{"compound": "surface reaction HI_ads + O_ads → OH_ads + I_ads on Ru(0001)", "method": "rev-vdW-DF2", "transition-state I–H bond length for the bond being broken [Å]": 1.71, "r(H···O) of the newly forming bond in the transition structure [Å]": 1.71, "absolute value of the transition-state imaginary frequency, frozen slab [cm^-1]": 244, "net charge on the adsorbate at the saddle point (Bader partitioning) [e]": -0.74, "zero-point vibrational energy correction to the forward reaction barrier [eV]": -0.02}